crystal  method  remark  result
pseudomorphic V/Os(0001)  PBEsol  the same calculation in r2SCAN+rVV10 missed its lab check on wetting  energy per atom to add ML 1, referenced to strain-free bulk metal (negative if wetting) -0.04 eV; energy cost per atom of growing monolayer 2 from strain-free bulk metal -0.13 eV; energy cost per atom of growing monolayer 3 from strain-free bulk metal 0.10 eV; Δγ = (E$_{ML}$/sub − E$_{sub}$ − N E$_{bulk}$)/A -0.09 J/m^2; ΔE$_{bury}$ per atom (first ML beneath one substrate layer) -0.40 eV
pseudomorphic Os/Rh(110)  rev-vdW-DF2  the same calculation in r2SCAN+rVV10 missed its lab check on wetting  energy per atom to add ML 1, referenced to strain-free bulk metal (negative if wetting) 0.76 eV; energy cost per atom of growing monolayer 2 from strain-free bulk metal -0.02 eV; energy cost per atom of growing monolayer 3 from strain-free bulk metal 0.24 eV; Δγ = (E$_{ML}$/sub − E$_{sub}$ − N E$_{bulk}$)/A 1.18 J/m^2; binding energy per atom of the first monolayer relative to free atoms (positive = bound) 7.95 eV; ΔE$_{bury}$ per atom (first ML beneath one substrate layer) -0.67 eV